When GeTcO$_4$ [No. 14] is calculated with r2SCAN, the ΔE$_f$ is -1.7 eV/atom. We ran r2SCAN on OsScO$_4$ [No. 109] and found that its ΔE$_f$ is -2.2 eV/atom. We ran r2SCAN on Sc$_2$Ge$_5$ [No. 74] and found that its ΔE$_f$ is -0.5 eV/atom. We ran r2SCAN on CdTiRbAs$_2$ [No. 59] and found that its ΔE$_f$ is -0.7 eV/atom. When Ti$_9$K$_8$Te$_{18}$ [No. 8] is calculated with r²SCAN+rVV10, the ΔE$_f$ is -1.0 eV/atom. We ran r2SCAN on CaSi2P2O2 [Fdd2] and found that its ΔE$_f$ is -1.8 eV/atom. When YVCo3 [Pmmn] is calculated with r2SCAN, the ΔE$_f$ is -0.1 eV/atom. When CuSiP2 [I-42d] is calculated with r2SCAN, the ΔE$_f$ is -0.2 eV/atom. We ran r2SCAN on Rh$_3$TaGe$_3$ [No. 63] and found that its ΔE$_f$ is -0.4 eV/atom. We ran r²SCAN+rVV10 on Rb3SmSb2 [Ibam] (no spin) and found that its ΔE$_f$ is -0.8 eV/atom. We ran r²SCAN+rVV10 on Al$_3$LaTe$_6$ [No. 13] and found that its ΔE$_f$ is -0.9 eV/atom. When Ba$_2$AsO$_4$F [No. 57] is calculated with r²SCAN+rVV10, the ΔE$_f$ is -2.9 eV/atom. We ran r2SCAN on LiBa$_4$OsO$_{10}$B$_2$ [No. 121] and found that its ΔE$_f$ is -2.6 eV/atom. When Mn$_{13}$O$_{24}$P$_2$ [No. 24] is calculated with r²SCAN+U, the ΔE$_f$ is -2.1 eV/atom. We ran r2SCAN on FeSi$_3$ [No. 221] and found that its ΔE$_f$ is -0.1 eV/atom. We ran r²SCAN+rVV10 on Sc$_2$O$_2$Se [No. 164] and found that its ΔE$_f$ is -3.3 eV/atom.